Calculated properties

Calculations on hexagonal SrAuP(11-20) [P-6m2] (film 6.4 angstroms in thickness) with HSE06 hybrid DFT (remark: doubtful) yield an electron affinity χ of 3.5 eV.
With GGA-PBEsol, we obtain for tetragonal Tl₂MnSnTe₄(100) [I-42m] (film 12.6 angstroms in thickness) (remark: not the ground state) a specific surface energy of 0.2 J/m2.
With GGA-PBEsol, we obtain for a phosphorus substitutional on tellurium in chalcopyrite AgInTe₂ (substituted fraction x = 1/16) a substitutional energy of 0.9 eV.
With HSE12s+SOC, we obtain for monoclinic Ca₃PdCu(010) [P2₁/m] (film 6.3 angstroms in thickness) a calculated VBM–CBM gap of 0.0 eV.
Calculations on tetragonal BaCa₂Mg(110) [P4/mmm] (film 8.3 angstroms in thickness) with MS-PBEl yield a DOS near EF (about ±0.2 eV) of 1.222 states/eV per atom.
With GGA-PBEsol, we obtain for a neutral lanthanum vacancy defect (site 1 of 3) in monoclinic La₃LuO₆ [Pm] (simulation box of 30 atoms) a net magnetic moment of the simulation cell (spin only) of 1 Bohr magnetons and a largest local magnetic moment (spin contribution) of 0.317 Bohr magnetons.
Calculations on a neutral gallium-on-indium antisite (site 1 of 3) in rhombohedral In₅GaN₆ [R3] (simulation box of 24 atoms) with revTPSS yield a calculated HOMO-LUMO gap of 0.000 eV.
Calculations on cubic NH₄At(110) [P-43m] (film 12.3 angstroms in thickness) with HSE06 hybrid DFT yield a calculated direct gap Eg,dir of 3.183 eV.
With rev-vdW-DF2, we obtain for tetragonal RuIrCu₂Al₈ [P422] a DOS near EF (about ±0.4 eV) of 0.442 states/eV per atom.
Calculations on BaCaMgMoO6 [F-43m] with GGA-PBEsol (remark: doubtful: the cell and its end members may not have kept one structure) yield an enthalpy of mixing ΔH_mix from the Fm-3m end members Ba₂MgMoO₆ and Ca₂MgMoO₆ of 14.94 meV atom⁻¹.
Calculations on CrB-type HfAl(110) (film 9.3 angstroms in thickness) with GGA-PBEsol yield a calculated VBM–CBM gap of 0.0 eV.
With HISS, we obtain for tetragonal TiRu₅Al₄(110) [P4/mmm] (film 8.5 angstroms in thickness) a vacuum work function of 4.8 eV.
With PET-OMat-S (machine-learned potential), we obtain for a neutral Hf vacancy (next to 2 Ga, 2 Hf and 10 Zn) in Hf2Zn3Ga [Pmm2] (36-atom cell, from the pure elements) an energy of formation of 2.0 eV.
Calculations on the (110) surface of NbNi2Al3 [P4/mmm] (8.1 Å film) with r2SCAN meta-GGA yield a specific surface energy of 1.9 J/m2.
With r2SCAN meta-GGA, we obtain for neutral oxygen in an interstitial position in trigonal CsAgZrF₆ [P312] (simulation box of 27 atoms) (remark: doubtful) a calculated largest energy gap near the Fermi level of 3.058 eV and a calculated HOMO-LUMO gap of 0.000 eV.
With HSE06 hybrid DFT, we obtain for the (110) surface of CrRh [P4/mmm] (9.2 Å film) a net magnetic moment μ of 1.8 μB per atom.
With HISS, we obtain for a neutral chromium vacancy defect (next to 4 Cr and 4 V) in orthorhombic VCr₅ [Cmmm] (simulation box of 24 atoms) a DOS near EF (about ±0.4 eV) of 0.449 states/eV per atom.
With rVV10, we obtain for a 2D form of monoclinic AgBrCl [P2₁/m] (2L) a cleaving energy of 0.3 J/m2.
Calculations on a neutral barium interstitial in tetragonal Ba₃Fe₂O₅Te [P4/mmm] (simulation box of 33 atoms) with r2SCAN meta-GGA (remark: not the ground state) yield a maximum change in position of a host atom of 1.441 Å.
Calculations on orthorhombic BaAsF(001) [Cmcm] (film 6.5 angstroms in thickness) with r2SCAN+SOC yield a calculated VBM–CBM gap of 0.2 eV.
Calculations on tetragonal MgTi₂Ir₂(101) [P4/mbm] (film 10.9 angstroms in thickness) with r2SCAN+SOC (remark: doubtful: it includes the strain energy of another functional's geometry) yield a specific surface energy of 2.1 J/m2.
With GGA-PBEsol, we obtain for tetragonal TaMn₅Al₄(101) [P4/mmm] (film 11.7 angstroms in thickness) a vacuum work function of 3.9 eV.
Calculations on monoclinic Hf₃GeO₈ [P2] with GGA-PBEsol yield an average volume per atom of 11 Å³ per atom.
Calculations on a chromium substitutional on molybdenum in hexagonal MoWS₂Te₂ [P-6m2] (substituted fraction x = 1/4) with rev-vdW-DF2 yield a substitutional energy of 0.5 eV.
With r2SCAN+D3(BJ)-ATM+SOC, we obtain for a neutral S vacancy (site 1 of 4) in Cd5ZnS4Te2 [P3m1] (36-atom cell, from the pure elements) an energy of formation of 3.3 eV.
With DFT-LDA, we obtain for a neutral aluminum-on-molybdenum antisite in trigonal Mo₂Al [P-3m1] (simulation box of 27 atoms) a DOS near EF (about ±0.4 eV) of 0.490 states/eV per atom.
With MS1, we obtain for a neutral lanthanum-on-indium antisite in cubic La₆In₂O [Fm-3m] (36-site supercell, all Δμ = 0 relative to the elemental phases) (remark: doubtful: it includes the strain energy of another functional's geometry) an energy of formation of 2.2 eV.
Calculations on orthorhombic FrGaP(100) [Immm] (film 3.9 angstroms in thickness) with r2SCAN meta-GGA yield an electron affinity χ of 1.9 eV.
With GGA-PBEsol, we obtain for a neutral cobalt vacancy defect in tetragonal Fe₂CoPt₉ [P4/mmm] (simulation box of 48 atoms) (remark: not the ground state; doubtful) a net magnetic moment of the simulation cell (spin only) of 41.83 Bohr magnetons.
With SOGGA, we obtain for orthorhombic Hf₄V₄SiGe₃ [Amm2] a DOS near EF (about ±0.4 eV) of 0.575 states/eV per atom.
Calculations on monoclinic K₂O₆ICl [Pm] with mBJ (remark: doubtful) yield a conduction-band effective mass of 0.70 m_e.
With r2SCAN+SOC, we obtain for monoclinic Au₃Ag₄In₂(100) [C2/m] (film 8.8 angstroms in thickness) a vacuum work function of 4.2 eV.